DFT results

formula, symmetry, method, remark, E_form [eV atom⁻¹]
Al₂GaP₃, Cm, DFT-PBE, -, -0.55
Nb₂AsP, Cc, PET-MAD-S 1.6 (machine-learned potential), -, -0.95
B2Te5, I4/m, DFT-PBE, -, 0.20
RuMoSiGe, Pmm2, PET-OMat-S (machine-learned potential), -, -0.18
L11 CuPt, R3̄m, DFT-PBE, -, -0.15
SrCa3Zn2N4, Amm2, PBE+D3(BJ), -, -0.75
Cd₆SSe₂Te₃, P3m1, PET-OMat-S (machine-learned potential), -, -0.52
Co₃BiF₁₂, Im3̄m, PBE+U, -, -2.28
BiAuS₂, P3m1, PET-OMat-S (machine-learned potential), -, 0.00
Bi₂HfSrSb₂, Aem2, WC, doubtful: it includes the strain energy of another functional's geometry, -0.33
TiSnS4, P3m1, PBE+D3(BJ), -, -0.93
CoBaP₂O₇, P1̄, PBE+U, -, -2.78
FeMnTa₂, P4/mmm, DFT-r2SCAN, doubtful: it includes the strain energy of another functional's geometry, -0.07
LiIn5Se8, F-43m, DFT-PBEsol, -, -0.59
CrNb₃Ti₂N₆, Cm, DFT-PBEsol, doubtful: it includes the strain energy of another functional's geometry, -1.27
AuCu₂Sb, F4̄3m, DFT-r2SCAN, -, 0.24